Computed values

Formula  Space group  Case  Theory  Remark  Result
Fe5Ir(010) surface  Cmmm, No. 65  4.3 Å film  r2SCAN meta-GGA  -  theoretical bandgap 0.00 eV
Mg5BeNiO8  Immm  -  r2SCAN meta-GGA  doubtful  directionally averaged hole effective mass (harmonic mean) 2.632 m_0
Al2PSb  I-42d, No. 122  -  r2SCAN meta-GGA  -  theoretical widest gap in the density of states around EF 1.514 eV; theoretical energy gap between occupied and unoccupied states 1.514 eV
VHf2NbC4(010) surface  C2/m, No. 12  6.3 Å film  GAM  -  mean density of states in a window of roughly ±0.2 eV centred on EF 0.354 states/eV per atom
LiTlZnSe2  C2/m  -  PET-MAD-S 1.6 (machine-learned potential)  -  cell volume per atom 24.1 Å³ per atom
Y3LuSc4In2N10  C2  -  DFT (PBEsol)  doubtful  electron effective mass 0.32 m_0
KScSeTe  R3m  -  DFT (PBEsol)  -  c13 22.51 GPa; c33 65.80 GPa; c44 24.45 GPa; VRH Poisson's ratio 0.245; longitudinal sound speed in the polycrystalline material 4.027 km s⁻¹; polycrystalline transverse sound velocity 2.341 km s⁻¹
Y2TeS(11-20) surface  R3m, No. 160  5.9 Å film  r²SCAN+rVV10  -  mean density of states in a window of roughly ±0.2 eV centred on EF 0.573 states/eV per atom